Computed values

When AlF3 (R-3c) is measured, the refractive index is 1.35 (at 500 nm).
Task: estimate the G0W0+BSE result for cubic AlF₃ (remark: doubtful: the result may have an error that comes from the set-up or the analysis).
Answer: refractive index at λ = 589 nm from the Bethe–Salpeter equation 1.345